* Ni2FeY (space group P63/mmc, hexagonal): r2SCAN average Bader charge of Y 1.69 e, average Bader charge of Fe 0.02 e, average Bader charge of Ni -0.86 e
* Zr8Hf2Sc (space group P-1, triclinic): r2SCAN average Bader charge of Sc 1.19 e, average Bader charge of Hf -0.89 e, average Bader charge of Zr 0.07 e
* Zr6P2N (space group C2/m, monoclinic): r2SCAN average Bader charge of Zr 0.99 e, average Bader charge of P -2.00 e, average Bader charge of N -1.92 e
* Ag6ScLa5 (space group Immm, orthorhombic): r2SCAN average Bader charge of La 1.28 e, average Bader charge of Sc 1.53 e, average Bader charge of Ag -1.32 e
* VSe2 (space group P21/m, monoclinic): r2SCAN+rVV10 average Bader charge of V 1.40 e, average Bader charge of Se -0.70 e
* In4YBa3 (space group P4/mmm, tetragonal): r2SCAN average Bader charge of Ba 1.11 e, average Bader charge of Y 1.48 e, average Bader charge of In -1.20 e
* TaTi3 (space group Cmcm, orthorhombic): r2SCAN average Bader charge of Ti 0.57 e, average Bader charge of Ta -1.70 e
* PaNaRb2Se4 (space group P2/m, monoclinic): r2SCAN+rVV10 average Bader charge of Rb 0.79 e, average Bader charge of Na 0.86 e, average Bader charge of Pa 2.18 e, average Bader charge of Se -1.15 e